DFT results

Compound, Space group, Theory, Calculated smallest direct gap [eV]
monoclinic ordered Ga0.5Al0.5As0.75Sb0.25, "C2, no. 5", HSE06, 1.522